First-principles data

DFT-HSE06 run on Ge6SSe3Te2 (C2/m) finished: theoretical minimum direct energy gap = 0.261 eV
DFT-PBEsol run on ordered Cd₀.₅Zn₀.₅SiO₃ (R3) finished: volume = 9.8 Å3/atom
DFT-PBE run on HfNbSi₂O₈ (P2), uniaxial strain ε = -2.4% along [100] finished: elastic strain energy = 3.087 meV/atom, applied uniaxial stress (σ > 0 for tension) = -3.486 GPa
DFT-PBE run on CdZn5S3Se3 (P3m1) finished: heat of formation = -0.72 eV/atom
DFT (LDA) run on sodium lanthanum tin oxide (NaLaSn₂O₆) (Fm3̄m), under 5 GPa pressure finished: average electron effective mass = 0.25 m0
DFT (LDA) run on NbW₃S₂Se₆ (P3m1) (remark: doubtful: it includes the strain energy of another functional's geometry) finished: heat of formation = -0.76 eV/atom
PET-MAD-S 1.6 (machine-learned potential) run on HgZn₅STe₅ (P3m1) finished: incompressibility = 48 GPa
DFT-PBE run on lanthanum palladium selenide (LaPd₃Se₄) (Pm3̄n) finished: heat of formation = -0.85 eV/atom